DFT results

We ran PBEsol (partly with r²SCAN force constants) + T-matrix on interstitial N in 4H-SiC (P63mc) (4H polytype, charge -1) (remark: not checked against measurements; the defect's scattering is probably a little low; a charged defect's resonance can depend on the cell's size; from a small supercell, whose images affect the defect strongly) and found that its frequency of the lowest phonon-scattering resonance, sharp or broad, determined from scattering phase shifts is 3.8 THz.